gaseous MoBr, name: molybdenum monobromide by ωB97X-D3(BJ) → Mo-Br distance 2.433 Å
Si, defect pair of substitutional Pt and the O interstitial (Pt_{Si}–O_{i}), charge +1, spin 1/2, about Cs symmetry, nucleus: Si with 4 Si at 2.35 to 2.37 Å, 5.89 Å from the atom with the most spin, mean of 2 alike by PBEsol on HSE06 geometries (remark: probably depends on the cell's size) → net spin on the atom (in its Voronoi cell) 0.011 electrons
amorphous HfO2 surface bearing 6.7 OH groups per nm², tetrakis(tert-butoxo)hafnium adsorbed, 2.39 nm² surface unit cell by rev-vdW-DF2//r2SCAN+rVV10 (remark: not checked against measurements; one patch of a glass that a learned potential made) → molecular adsorption energy (negative if bound) -1.85 eV
gas-phase reaction CH3OH → HCHO + H2 by optB88-vdW//PBE0-D3(BJ) (remark: the same calculation in ωB97M-V missed its lab check on main-group barriers) → activation enthalpy at 298 K (one step) 342.3 kJ/mol
organosilicate glass (SiCOH) with CH3/Si = 1 (Si22C22O33H66 model), one HCl molecule by rev-vdW-DF2 on r2SCAN+rVV10 geometries (remark: not checked against measurements; the glass is a bond-switching model) → solution energy at the lowest site (from the free gas, negative if bound, median over 5 cells) -0.39 eV
clean Ru(0001), O atom (in OH; bonded to H, and to 3 Ru of the surface) of reacted MeSO3H (split into CH3O2S (on Ru) and OH (on Ru)), coverage 0.99 × 10¹⁴ cm⁻² by r2SCAN ΔSCF on r2SCAN+rVV10 geometries (remark: not checked against measurements; other products may be lower) → core-level O 1s binding-energy shift (relative to O bonded to H and S in gaseous MeSO3H, after adding the adsorbate-free surface's work function) -3.85 eV, initial-state part of the O 1s shift (relative to O bonded to H and S in gaseous MeSO3H, after adding the adsorbate-free surface's work function) 0.02 eV, final-state (screening) part of the O 1s shift (relative to O bonded to H and S in gaseous MeSO3H, after adding the adsorbate-free surface's work function) -3.87 eV
gaseous Co(CH3)Cl by ωB97X-D3(BJ) → dipole moment 2.56 D
restructured a-Al2O3 with OH groups after adsorption of 1.8 HCl molecules per nm², reaction HCl(g) → HCl(surface, split or whole), surface unit cell of 1.11 nm² by r2SCAN+rVV10 (remark: not checked against measurements; a rebuilt layer, which a real surface needn't reach; one patch of a glass that a learned potential made) → mean reaction energy (from zero up to this coverage) -1.40 eV, mean reaction energy (from 0.9 per nm² up to this coverage) -1.54 eV
first transition state in the aqueous oxidation of the In-P bond of InCl2(H2O)-PH2 (a cluster model of InP) by H2O2, 3 further explicit waters, etchant at 1 mol/L, multistep oxidation; at this point: H transfer by B3LYP-D4/C-PCM → In-P distance (bond to the leaving group) 2.522 Å, magnitude of the imaginary frequency 1031 cm-1
conversion of Si2H6* and Cl* into SiH3SiH2* and HCl* over the silicon-terminated (10-11) facet of hexagonal MoSi2 by rev-vdW-DF2 → Si-H distance in the transition state (breaking bond) 2.06 Å, H-Cl distance in the transition state (forming bond) 1.59 Å, magnitude of the transition state's imaginary frequency (rigid slab) 641 cm-1, net Bader charge on the adsorbate in the transition state -0.20 e, zero-point correction to the forward barrier -0.12 eV
reaction HfI* + H* → Hf* + HI* on Si-terminated HfSi(210) (axes b < c < a) by harmonic transition-state theory on RPBE//rev-vdW-DF2 (remark: only an estimate, as no saddle converged) → log10 of the forward rate constant in s⁻¹ (200 °C, per site at unit coverages) -15.6, log10 of the forward rate constant in s⁻¹ (300 °C, per site at unit coverages) -10.5, log10 of the forward rate constant in s⁻¹ (400 °C, per site at unit coverages) -7.0, log10 of the backward rate constant in s⁻¹ (300 °C, per site at unit coverages) 8.4
InGaZnO4 (amorphous), pristine, quenched model 1 by LAK ΔSCF on r2SCAN geometries (remark: such values missed their lab check; a learned potential made the glass) → change in the mean binding-energy difference O 1s less In 3d (relative to crystalline In2O3) 0.09 eV, change in the mean binding-energy difference O 1s less Ga 2p (relative to crystalline β-Ga2O3) -0.28 eV, change in the mean binding-energy difference O 1s less Zn 2p (relative to crystalline ZnO) -0.28 eV
non-crystalline Ga-Zn oxide of metal composition Ga:Zn = 2:1, Zn atom (bonded to 4 O; 3.95 Å from the defect) at an O vacancy holding one H (charge +1; as H on metal; the missing O was bonded to 3 Ga; nearest metals Ga at 1.8 Å, Ga at 2.0 Å, Ga at 2.3 Å, Ga at 3.3 Å and Zn at 3.4 Å) by r2SCAN meta-GGA (remark: not checked against measurements; a learned potential made the glass; without the cell's charged background, about 0.2 eV higher per unit of positive charge; with the core hole its sign may differ) → initial-state Zn 1s binding-energy shift (relative to its element's mean in the defect-free film) 0.13 eV, initial-state Zn 1s binding-energy shift (relative to the same atom without the defect) 0.00 eV
TiF on the Si-terminated (021) facet of TiSi2 in the C49 structure (axis convention a < c < b) by optB88-vdW//rev-vdW-DF2 (remark: the same calculation in rev-vdW-DF2 missed its lab check) → formation energy (against Ti(s), HF(g) and H2(g)) -2.74 eV
wurtzite AlN with Sc on 8.33% of the cation sites, (0001) film at -1% biaxial strain, one quasi-random Al44Sc4N48 cell by r2SCAN+rVV10 → density 3.354 g/cm³, effective polar phonon frequency (perpendicular to c) 675 cm-1, effective polar phonon frequency (along c) 604 cm-1
pseudomorphic rhenium on tungsten (110), 1 ML by r2SCAN+rVV10 → work function 5.05 eV, shortest distance from the first layer to substrate W 2.62 Å, Bader charge per atom of the first layer -0.28 e, magnitude of the top layer's Hirshfeld spin moment per atom 0.00 μB, top layer's d-band centre relative to the Fermi level -0.92 eV
hydroxylated anatase TiO2(001) slab with 4.7 terminally bound OH per nm² of surface, O atom (in C9H21O6Ti; bonded to C and Ti; accepting an H bond from O; one of 3 alike) of the adsorbed product of the step O-Ti(OiPr)3* + O3 → O-Ti(OiPr)2(OCMe2-OOOH)* (earlier: Ti(OiPr)4 binds at O-H and loses OiPr as iPrOH), coverage 0.78 × 10¹⁴ cm⁻² by r2SCAN ΔSCF on r2SCAN+rVV10 geometries (remark: not checked against measurements; the real surface's full reconstruction is left out; the product may have lower forms) → core-level O 1s binding-energy shift (relative to O bonded to C and Ti in gaseous Ti(OiPr)4) -0.29 eV, initial-state part of the O 1s shift (relative to O bonded to C and Ti in gaseous Ti(OiPr)4) 0.79 eV, final-state (screening) part of the O 1s shift (relative to O bonded to C and Ti in gaseous Ti(OiPr)4) -1.08 eV
hydroxylated wurtzite ZnO(0001), with 5.6 bridging OH per nm², surface Zn atom (bonded to 4 O; 1.3 Å below the adsorbate-free surface's top heavy atom; one of 2 alike) beside intact adsorbed acetic acid, coverage 0.92 per nm² by r2SCAN ΔSCF on r2SCAN+rVV10 geometries (remark: the slab has an unscreened polarization field; the slab's own field lowers the top's lines by roughly 0.2 eV against the substrate's; its calibration, in a metal, may not carry over; at best metastable, as a reacted form is lower; a bond of the surface opens) → core-level Zn 2p3/2 binding energy (from the vacuum level of the adsorbate-free surface, calibrated to one measured line) 1024.48 eV
In1 P1 (space group F-43m), under uniaxial strain perpendicular to (100), in-plane lattice parameters fixed by r2SCAN meta-GGA (remark: on a k-mesh that may miss the band edges) → calculated band gap (at 0% tensile strain) 1.02 eV, calculated band gap (at 1.2% tensile strain) 0.93 eV, calculated band gap (at 3% tensile strain) 0.79 eV, calculated band gap (at 6% tensile strain) 0.56 eV, calculated band gap (at 9% tensile strain) 0.32 eV, calculated band gap (at 12% tensile strain) 0.00 eV
Si1 V3 (space group Pm-3n), random distribution of Si on the V sublattice, defect-to-lattice-site ratio 6.2:100, corresponding to 8% of the vanadium positions by r2SCAN on PBEsol geometries → rough share of the projected density of states at the Fermi level (on V) 99 %, rough share of the projected density of states at the Fermi level (on Si) 1 %
Ru1 Si1 (space group Pm-3m), at stoichiometry by RPBE + transition-state theory with r2SCAN vibrations (remark: the same calculation in r2SCAN missed its lab check on diffusion in compounds; a lower path may exist) → Arrhenius activation energy at 300 °C of the net-transport (not tracer) diffusivity of whole formula units 3.72 eV, log10 of the net-transport (not tracer) diffusivity of whole formula units in cm²/s at 100 °C -48.9, log10 of the net-transport (not tracer) diffusivity of whole formula units in cm²/s at 300 °C -31.4, log10 of the net-transport (not tracer) diffusivity of whole formula units in cm²/s at 400 °C -26.6
monoclinic ZrO2, Cd replacing Zr (Cd_{Zr}) by r2SCAN meta-GGA → distance from the Cd atom to its nearest neighbour, O (charge -1) 2.15 Å, displacement of the Cd atom from the lattice site (charge -1) 0.07 Å
reduced-density amorphous SiO2, one Kr atom by transition-state theory on r2SCAN on r2SCAN+rVV10 geometries (remark: not checked against measurements; the glass is a bond-switching model; uncertain by an order of magnitude or more; a real film may be far more permeable) → log10 of the permeability in mol/(m s Pa) (dilute gas, 200 °C, median over 5 cells) -18.1, log10 of the permeability in mol/(m s Pa) (dilute gas, 400 °C, median over 5 cells) -16.9, log10 of the permeability in mol/(m s Pa) (dilute gas, 900 °C, median over 5 cells) -15.6
P-doped silica glass (PSG, atomic P/Si = 1/8, Si32P4O74 supercell), reaction P-O + H2 → P-H + H-O of one molecule with one P-O bond, single site chosen for a low-energy product: bond length 1.58 Å, P under attack bound to 4 O, departing O bound to 1 P and 1 Si with a bond angle of 147° by PBE0-D3(BJ) on r2SCAN+rVV10 geometries (remark: not checked against measurements; the glass is a bond-switching model) → energy of the molecule beside the bond before it reacts (relative to the free gas and the empty glass) -0.06 eV